When lanthanum-doped Hf0.5Zr0.5O2, antipolar orthorhombic phase (Pbca), 6.25% of cation sites doped, 1.56% of oxygen sites vacant as compensation (clamped to the polar phase's (001) plane at -1% biaxial strain, in its own lowest orientation, one quasi-random Hf15Zr15La2O63 cell) is calculated with r2SCAN+rVV10, the mean Bader charge of La is 2.13 e, the mean Bader charge of Hf is 2.73 e, the mean Bader charge of Zr is 2.68 e and the mean Bader charge of O is -1.35 e.
When FE-phase HfO2 (Pca21) with [La] = 6.25% of cation sites, compensating [V_O] = 1.56% of O sites and the dopants filling consecutive cation c-planes one by one (stress-free, Hf30La2O63 cell) is calculated with r2SCAN+rVV10, the mean Bader charge of La is 2.10 e, the mean Bader charge of Hf is 2.73 e and the mean Bader charge of O is -1.36 e.